Calculated properties

Compound; Symmetry; Case; Method; Remark; Result; experiment
Al₂Ag₂S₂TeSe; P1; P1 site ordering, fraction of unlike pairs = 58%; LAK; doubtful: it includes the strain energy of another functional's geometry; energy per atom referenced to the P1-ordered phase with 67% unlike pairs 85.31 meV per atom; -
Sr₃Ga₃Ge₂TaO₁₄; P321; (0001)-plane biaxial strain: +2%; TM; -; me* 0.40 m0; -
Fe3CoPt2; P2/m; -2.4% biaxial strain in the (010) plane; PBEsol; -; "distance from Pt to its farthest first-shell neighbor 2.958 angstrom; ε⊥ (normal to the (010) plane) 2.571 %"; -
Sr2Zn3Ga4Si; P-4m2; +1.6% biaxial strain in the (001) plane, other dimensions held; r2SCAN; -; "nearest-neighbor distance averaged over all atoms 2.731 angstrom; shortest Ga–neighbor distance in the first coordination shell 2.544 angstrom; distance from Ga to its farthest first-shell neighbor 2.614 angstrom"; -
BaCaMn4Sb4; Pm; -; PBEsol; -; mean atomic volume 22 Å^3/atom; -
Sr₃As₂ (tristrontium diarsenide); Immm; -; HSE06; doubtful: it includes the strain energy of another functional's geometry; heat of formation -1.2 eV per atom; Sr3As2 (phase not stated): formation enthalpy = -147.3 kcal/mol (298 K)
Sn₂Zn₂Au₂Sc₃; Cm; -; vdW-DF3-opt2; -; mean atomic volume 19 Å^3/atom; -
Ir (iridium); -; +1.5% [110]/[001] shear strain; r2SCAN; -; "DOS within ~0.2 eV of EF 0.896 states/eV per atom; average electron speed at the Fermi level 8.000 10⁵ m/s; E(ε) − E(0) 2.770 meV per atom; σ_shear 4.179 GPa"; -
Ag₂MgBaAs₂O₈; P3̄; -; PBEsol; -; heat of formation -1.6 eV per atom; -
GaMoHf₄; P4/mcc; -; r2SCAN+rVV10; -; DOS within ~0.4 eV of EF 0.891 states/eV per atom; -
AgCuBa₄Sb₂O₈; I4/mmm; -; MACE-MPA-0 (machine-learned potential); -; heat of formation -1.6 eV per atom; -
Ca2B2SiO7; P-421m; -; SevenNet-0 (machine-learned potential); -; heat of formation -2.9 eV per atom; -
Al₅Ni₂Zr; I4/mmm; -; r2SCAN; -; heat of formation -0.6 eV per atom; -
Cr₂Ta₃; I4/mmm; -; r2SCAN; -; mean atomic volume 15 Å^3/atom; -
Ta11Mn; Cmmm; -; MACE-MPA-0 (machine-learned potential); -; "Voigt–Reuss–Hill shear modulus 52.97 GPa; Young's modulus (Voigt–Reuss–Hill average) 146.9 GPa; polycrystalline Poisson's ratio ν (Hill average) 0.387; polycrystalline P-wave velocity 4.219 km s⁻¹; polycrystalline transverse sound velocity 1.815 km s⁻¹; Debye temperature ΘD from the average sound velocity 234.7 K"; -
SiO₂ (silicon(IV) oxide); P6₃22; -0.8% uniaxial strain parallel to [0001]; RS-DDH; -; calculated band gap Eg 9.9 eV; unstrained SiO2 (quartz, P3121): band gap = 9.0 eV (approximate)
PtSSe; P3m1; -; rev-vdW-DF2; -; DOS within ~0.4 eV of EF 0.236 states/eV per atom; -
Fe₂Ti₅Ta; P4̄m2; -; HSE06; -; DOS within ~0.2 eV of EF 0.848 states/eV per atom; -
CaSr₅O₆; C2/m; ε_biax = -3% in the (010) plane, all other strains zero; r2SCAN; -; "E(ε) − E(0) 24.56 meV per atom; ⟨σ∥⟩ (tension positive) -8.108 GPa"; -
Sc2Hf2Pd9Pt3; C2/m; -; PBEsol; -; mean atomic volume 15 Å^3/atom; -
Ti₃Hf₃Y₄O₁₈; Cm; -; HSE06; doubtful: it includes the strain energy of another functional's geometry; heat of formation -3.5 eV per atom; -
Fe5Co6In; Immm; +0.8% biaxial strain in the (001) plane; HSE06; -; total magnetic moment per atom 2.1 μ_B/atom; -
C6H3I3; C2/c; -; vdW-DF3-opt2; -; calculated smallest direct gap 2.525 eV; -
BaKTeF; P4/nmm; -; PBEsol; -; mean atomic volume 30 Å^3/atom; -